With PET-OMat-S (machine-learned potential), we obtain for PdRu₃Hf₈ (P4/mmm) a C44 of 59.65 GPa, a Poisson's ratio ν_H in the Hill approximation of 0.315, an isotropic aggregate V_P of 4.083 km/s, a shear sound speed (polycrystalline) of 2.120 km/s and a Θ_D (elastic) of 265.4 K.